Simulation summary

| formula | functional | remark | result |
|---|---|---|---|
| amorphous Fe60Co30P10 | DFT-r2SCAN | a learned potential made the glass | material density 7.717 g/cc; average CN 12.5; bond length averaged over all bonds 2.553 angstrom; E_form -0.0293 eV per atom |
| melt-quenched amorphous Ge0.36Te0.3Se0.34 | r2SCAN with HSE06's shift | a learned potential made the glass; this method failed a lab check: Tauc gap, between like materials | theoretical Tauc band gap 0.835 eV |
| melt-quenched amorphous SiOxNy (O:N = 70:30) | DFT-r2SCAN | a learned potential made the glass | ε_s 5.02 |
| amorphous Ge47S36Te17 | r2SCAN with HSE06's shift | a learned potential made the glass | refractive index at 1550 nm 3.479 |
| amorphous Si42Y36Al22 oxide | DFT-HSE06 | a learned potential made the glass | theoretical bandgap with tail states 5.65 eV |
| melt-quenched amorphous As0.05Se0.1S0.85 | r2SCAN with HSE06's shift | a learned potential made the glass | refractive index at 1550 nm 2.162 |
| melt-quenched amorphous W0.53B0.37N0.1 | DFT-r2SCAN | a learned potential made the glass | material density 14.67 g/cc; average CN 10.1; bond length averaged over all bonds 2.506 angstrom; E_form 0.0323 eV per atom |
| amorphous Ge16Sb9Se59Te16 | r2SCAN with HSE06's shift | a learned potential made the glass | refractive index at 1550 nm 2.933 |